MgCdTe2 [I-42d] | DFT-HSE06 | effective mass of electrons: 0.15 m₀
CsMgZn3P3 [Pmm2] | DFT-PBEsol | effective mass of electrons: 0.24 m₀